{"compound": "KCdAs", "space_group": "P4/nmm", "method": "r2SCAN+rVV10", "mean atomic volume [A^3/atom]": 26.9}
{"compound": "Mg2MnAsO6", "space_group": "P1", "method": "r2SCAN+U", "maximum local magnetic moment [Bohr magnetons]": 3.32, "μ_0M_s [T]": 0.00, "ferromagnetic stabilization energy relative to the lowest competing magnetic order [meV per magnetic atom]": -6}
{"compound": "Ag2BeSiTe4", "space_group": "I-42m", "method": "HSEsol", "formation enthalpy [eV atom⁻¹]": -0.18}
{"compound": "AsCaSc3Se3", "space_group": "Pm-3m", "system": "wavelength: 555, thickness: 200", "method": "PBEsol, from the optical spectrum", "intraband plasma energy ħω_p [eV]": 4.36}
{"compound": "cubic STO", "space_group": "Pm-3m", "method": "hybrid DFT (HSE06)", "calculated bandgap [eV]": 3.34, "measured": "band gap = 3.3 eV (perovskite)"}
{"compound": "Fe4P12Y", "space_group": "Im-3", "method": "DFT (r2SCAN)", "mass density [g/cm³]": 4.87, "energy relative to the most stable decomposition products [meV atom⁻¹]": 31, "cohesive energy [eV atom⁻¹]": 4.27, "DOS at the Fermi level [per eV per atom]": 0.37}
{"compound": "Ga2Mg3Se6", "space_group": "R3", "method": "DFT (r2SCAN)", "bulk modulus B_0 [GPa]": 36}
{"compound": "CaO3", "space_group": "Aea2", "method": "QSGW with the vertex", "QP energy gap at the vertex-corrected QSGW level [eV]": 6.91, "E_g^dir (QSGW + vertex) [eV]": 6.91}
{"compound": "Ca4Bi2O9", "space_group": "P-3c1", "method": "a calculation of effective masses (r2SCAN on HSE06's structure, without spin-orbit coupling)", "energy separation between the highest and second-highest valence bands at the VBM k-point [eV]": 0.11}
{"compound": "Ca2CrFeO5", "space_group": "Pnma", "method": "r2SCAN+U with the gap of HSE06, with independent particles", "imaginary refractive index k of the film at 248 nm": 0.36, "film n at 248 nm": 2.50}
{"compound": "CaV2O6", "space_group": "C2/m", "system": "temperature: 300", "method": "hybrid DFT (HSE06)", "phonon thermal conductivity in the direction of highest conductivity at 300 K from HSE06 Boltzmann transport calculations [W/mK]": 5.88, "average lattice thermal conductivity without isotope scattering at 300 K from the Boltzmann transport equation using HSE06 [W/mK]": 3.65, "four-phonon scattering fraction for heat-carrying phonons at 300 K (BTE, HSE06) [%]": 27.8, "mean free path above which phonons carry half of the heat at 300 K (Boltzmann transport, HSE06) [nm]": 4.9, "lattice thermal conductivity along the a axis at 300 K from the Boltzmann transport equation with HSE06 [W/mK]": 2.07, "κ_L along b at 300 K (BTE, HSE06) [W/mK]": 5.88}
{"compound": "Ag2AlGaS4", "space_group": "I-4", "method": "strained cells' stresses (r2SCAN)", "input longitudinal modulus for the AMSET calculation [GPa]": 96}